Within r2SCAN+rVV10 with HSE06 band edges, Ti$_{5}$Te$_{4}$(110) [I4/m]/NaH(100) [Fm$\bar{3}$m] (remark: this method failed a lab check: a barrier's change between two metals on one substrate) is found to have a φ$_{Bn}$ of 2.33 eV and a φ$_{Bp}$ of 2.57 eV. the interface of GaSb with In$_{0.6875}$Ga$_{0.3125}$As (substrate: GaSb(001)) was studied in HSE06 with spin–orbit coupling, where its band offset CBM(second layer) − CBM(first layer) equals -0.865 eV, its band offset VBM(first layer) − VBM(second layer) equals 0.438 eV, its calculated band gap E$_{g}$ of the first layer equals 0.589 eV and its calculated band gap E$_{g}$ of the second layer equals 0.163 eV.